crystal & space group & case & method & remark & result \\
\hline
gaseous dimanganese decacarbonyl (Mn2(CO)10) & - & Mn atom (bonded to 5 C and Mn; one of 2 alike), isolated gas-phase molecule & r²SCAN ΔSCF on r²SCAN+rVV10 geometries & its lab check passed, but lacked some of these elements; its calibration, in a metal, may not carry over; less sure for a transition metal in a compound & manganese 2p3/2 ionisation energy referred to the vacuum level and calibrated against one measured line 646.85 eV \\
adsorbed H2O on clean GaSb(110) & - & molecularly adsorbed at 0.63 per nm² & rev-vdW-DF2//r²SCAN+rVV10 & the same calculation in r2SCAN+rVV10 missed its lab check & adsorption energy, negative when adsorption is favourable -0.67 eV \\
amorphous InGaZnO4 & - & In atom (bonded to 5 O; 3.55 Å from the defect) at interstitial H (charge -1; as H on metal; nearest metals Zn at 1.7 Å, In at 1.8 Å, Ga at 2.9 Å, Zn at 3.0 Å and In at 3.2 Å) & r2SCAN meta-GGA & such values missed their lab check, which had only other elements; a learned potential made the glass; usually not the lowest form at this charge; includes a lasting rearrangement of the glass & ¹¹⁵In C_Q 248 MHz; quadrupole asymmetry parameter η 0.51 \\
bare Rh(111) & - & C atom (bonded to 3 H and N; one of 6 alike) of intact adsorbed SiH(NMe2)3, coverage 1.01 per nm² & PBEsol ΔSCF on r²SCAN+rVV10 geometries & not checked against measurements; partly dissociated, with a bond stretched by over 18%; at best metastable, as a reacted form is lower & C 1s core-level shift (CLS) referenced to C with 3 H and one N as bonded neighbors in the free SiH(NMe2)3 molecule, corrected by adding the work function of the adsorbate-free surface -0.98 eV \\
sinoite (disilicon dinitride oxide) & - & V_N–V_Si center, spin-1/2 center with charge 0 and roughly C1 symmetry & HSE06 hybrid DFT & - & net unpaired spin on all nitrogen atoms combined 0.90 electrons; net unpaired spin on all oxygen atoms combined 0.09 electrons; net unpaired spin on all silicon atoms combined 0.01 electrons \\
Ga2O3 (amorphous) & - & Ga atom (neighbours O at 1.88, 1.91, 1.97 and 1.98 Å; H at 1.61 Å; nearest metal Ga at 2.83 Å; 1.61 Å from the defect) at an O vacancy holding one H (charge 0; as H on metal; the missing O was bonded to 3 Ga; nearest metals Ga at 1.7 Å, Ga at 1.8 Å, Ga at 2.1 Å, Ga at 3.4 Å and Ga at 3.4 Å) & r2SCAN meta-GGA & not checked against measurements; a learned potential made the glass; this method's Ga and In couplings were 30 to 70% too small in two measured radicals; the isotropic part lacks core polarization; this form is never the stable one in HSE06 & Ga-69 isotropic HFCC 498 MHz; smallest-magnitude principal component of the ⁶⁹Ga HFC tensor 477 MHz; intermediate-magnitude ⁶⁹Ga A-tensor principal component 479 MHz; gallium-69 principal hyperfine parameter A of largest magnitude 539 MHz \\
trigonal SiO2 (silica) & P3121 & α-quartz phase, sheared on the (11-20) plane in the [0001] direction, remaining stresses relaxed to zero & r2SCAN meta-GGA & the indices depend on the axes' setting, which may be turned 180° about c from the usual one & elastic strain energy per atom at a shear strain of 10.5% 20.3 meV/atom \\
reaction Ru(CH2CHCHCH2)(PhEt)(g) + 8/7 chd(g) → Ru(s) + PhEt(g) + 38/21 C6H6(g) + 15/7 H2(g) & - & PhEt: ethylbenzene, chd: 1,3-cyclohexadiene & rev-vdW-DF2 & this method missed its lab check, putting depositions too far uphill & electronic reaction energy ΔE_r -1.56 eV; ΔG at 200 °C with each gas at 1 bar -3.70 eV; ΔG at 300 °C with each gas at 1 bar -4.06 eV; ΔG at 400 °C with each gas at 1 bar -4.42 eV \\